DFT results

| Compound | Symmetry | System | Theory | E_surf [J m⁻²] |
|---|---|---|---|---|
| NaMnGe2O6 | C2/c, No. 15 | (11-1) facet | r2SCAN+U | 0.81 |